DFT results

orthorhombic Pt3Ru5 [Cmm2, orthorhombic], neutral Pt vacancy (V(Pt)) (site 2 of 2), 32-atom cell, Ru-rich
functional: DFT (PBEsol)
energy of formation: 1.96 eV

hexagonal Sc4GaC2Bi [P-6m2, hexagonal], neutral Sc vacancy (V(Sc)) (site 1 of 2), 32-atom cell, from the pure elements
functional: hybrid DFT (HSE06)
remark: doubtful: it includes the strain energy of another functional's geometry
energy of formation: 5.24 eV

tetragonal Al8Fe4Zr [I4/mmm, tetragonal], neutral Zr antisite on the Fe site (Zr(Fe)), 26-atom cell, from the pure elements
functional: DFT (r2SCAN)
remark: doubtful
energy of formation: 2.51 eV

rhombohedral Al4B3P3As4 [R3m, rhombohedral], neutral P vacancy (V(P)) (site 1 of 3), 56-atom cell, from the pure elements
functional: DFT (r2SCAN)
energy of formation: 3.99 eV

trigonal WSc6Sb2 [P31m, trigonal], neutral Sb antisite on the Sc site (Sb(Sc)) (12-fold site), 27-atom cell, from the pure elements
functional: DFT (PBEsol)
energy of formation: 0.48 eV

trigonal Sn5Ge7 [P3m1, trigonal], neutral Ge vacancy (V(Ge)) (site 7 of 7), 36-atom cell, Sn-rich
functional: MACE-MPA-0 (machine-learned potential)
energy of formation: 1.37 eV

tetragonal SnLaMg [I4/mmm, tetragonal], neutral O interstitial (O(i)), 30-atom cell, from the pure elements
functional: SevenNet-l3i5 (machine-learned potential)
energy of formation: -5.46 eV

monoclinic Ga7InAs3Sb5 [Pm, monoclinic], neutral Ga vacancy (V(Ga)) (site 4 of 7), 32-atom cell, from the pure elements
functional: DFT (PBEsol)
energy of formation: 1.67 eV

Ga4Al4N5As3 [Cm], neutral Ga-on-As antisite (next to 4 Ga), 32-atom cell, from the pure elements
functional: PET-OMat-S (machine-learned potential)
energy of formation: 0.89 eV

trigonal Al8Hf3Sc [P3m1, trigonal], neutral Al vacancy (V(Al)) (site 2 of 4), 36-atom cell, from the pure elements
functional: hybrid DFT (HSE06)
remark: doubtful: it includes the strain energy of another functional's geometry
energy of formation: 2.17 eV

monoclinic Al3Ni3PtCo [Pm, monoclinic], neutral Al vacancy (V(Al)) (site 1 of 3), 24-atom cell, from the pure elements
functional: MS0
remark: doubtful: it includes the strain energy of another functional's geometry
energy of formation: 3.05 eV

Ru2GaP [P4/mmm], neutral Ru vacancy, 32-atom cell, from the pure elements
functional: DFT (PBEsol)
energy of formation: 1.50 eV

trigonal Cd3MgSeTe3 [P3m1, trigonal], neutral Cd vacancy (V(Cd)) (next to 1 Se and 3 Te), 32-atom cell, from the pure elements
functional: DFT (LDA)
remark: doubtful: the cell isn't fully relaxed
energy of formation: 2.44 eV

monoclinic Zn5AgCa2 [P21/m, monoclinic], neutral Zn vacancy (V(Zn)) (8-fold site), 32-atom cell, from the pure elements
functional: DFT (PBEsol)
energy of formation: 1.12 eV

Ga4B3P7 [Cm], neutral P vacancy (site 5 of 7), 42-atom cell, from the pure elements
functional: DFT (r2SCAN)
energy of formation: 3.05 eV

hexagonal CuSc6Te2 [P-62m, hexagonal], neutral Sc vacancy (V(Sc)) (11-fold site), 27-atom cell, from the pure elements
functional: r2SCAN-L
remark: doubtful: it includes the strain energy of another functional's geometry
energy of formation: 1.50 eV

CdSn2I6 [C2/m], neutral I vacancy (next to 2 Cd and 1 Sn), 27-atom cell, from the pure elements
functional: HSE06+D3(BJ)
remark: doubtful: it includes the strain energy of another functional's geometry
energy of formation: 3.57 eV

HfZr5N6 [P-6m2], neutral Zr-on-Hf antisite, 48-atom cell, from the pure elements
functional: DFT (r2SCAN)
energy of formation: -0.07 eV

monoclinic WVTiSi6 [P2, monoclinic], neutral W vacancy (Vac(W)), 36-atom cell, from the pure elements
functional: TM
remark: doubtful: it includes the strain energy of another functional's geometry
energy of formation: 3.49 eV

tetragonal PdTi2Si2 [P4/mbm, tetragonal], neutral Si antisite on the Ti site (Si(Ti)), 30-atom cell, from the pure elements
functional: DFT (PBEsol)
energy of formation: 3.01 eV

monoclinic CuYS2 [P21/c, monoclinic], neutral H interstitial (H(i)), 32-atom cell, from the pure elements
functional: hybrid DFT (HSE06)
remark: doubtful: it includes the strain energy of another functional's geometry
energy of formation: 1.56 eV

monoclinic In3Ag8Sr3 [C2/m, monoclinic], neutral In vacancy (V(In)) (next to 4 Ag and 4 In), 28-atom cell, from the pure elements
functional: DFT (LDA)
remark: doubtful: it includes the strain energy of another functional's geometry
energy of formation: 1.51 eV

Ga8Te3SeS4 [P1], neutral Te interstitial, 32-atom cell, from the pure elements
functional: r2SCAN+D4
energy of formation: 1.98 eV

trigonal BiK3As6Se12 [P-3, trigonal], neutral native K interstitial (K(i)), 44-atom cell, from the pure elements
functional: r2SCAN+D3(BJ)-ATM
remark: doubtful: it includes the strain energy of another functional's geometry
energy of formation: -0.39 eV

rhombohedral AlGa6Sb7 [R3, rhombohedral], neutral Al antisite on the Ga site (Al(Ga)) (site 2 of 2), 28-atom cell, from the pure elements
functional: optB88-vdW
remark: doubtful: it includes the strain energy of another functional's geometry
energy of formation: -0.23 eV

monoclinic Ga7P4Sb3 [Cm, monoclinic], neutral Sb vacancy (V(Sb)) (site 2 of 3), 42-atom cell, from the pure elements
functional: PET-OMat-S+D3(BJ) (machine-learned potential)
energy of formation: 1.69 eV

Rh7In3 [P-1], neutral In vacancy (next to 12 Rh), 30-atom cell, In-rich
functional: rev-vdW-DF2
remark: doubtful: it includes the strain energy of another functional's geometry
energy of formation: 2.86 eV

rhombohedral Zn3Cd4S5Te2 [R3m, rhombohedral], neutral S vacancy (V(S)) (site 1 of 5), 42-atom cell, from the pure elements
functional: PET-OMat-S (machine-learned potential)
energy of formation: 2.31 eV

CsLiI2 [P4/nmm], neutral Li vacancy, 64-atom cell, from the pure elements
functional: hybrid DFT (HSE06)
remark: doubtful: it includes the strain energy of another functional's geometry
energy of formation: 3.60 eV

cubic Pd3CdO4 [Pm-3n, cubic], neutral native Cd interstitial (Cd(i)), 32-atom cell, from the pure elements
functional: hybrid DFT (HSE06)
remark: doubtful: it includes the strain energy of another functional's geometry
energy of formation: 4.55 eV

Mo4S2SeTe5 [P3m1], neutral Mo vacancy (site 3 of 4), 36-atom cell, from the pure elements
functional: DFT (LDA)
remark: doubtful: it includes the strain energy of another functional's geometry
energy of formation: 4.08 eV

tetragonal Pd3Co3Fe2 [P-4m2, tetragonal], neutral Fe antisite on the Pd site (Fe(Pd)) (next to 4 Co, 4 Fe and 4 Pd), 32-atom cell, from the pure elements
functional: DFT (r2SCAN)
energy of formation: 0.30 eV